First-principles data

formula  system  theory  longest Mo-N bond length within the adsorbate [Å]  C-N bond length within the adsorbate [Å]
Mo(N(CH3)2)4 adsorbed on Si-terminated tetragonal MoSi2(112) precovered with 3.6 N(CH3)2 per nm²  surface cell area 1.65 nm²  rev-vdW-DF2  1.95  1.46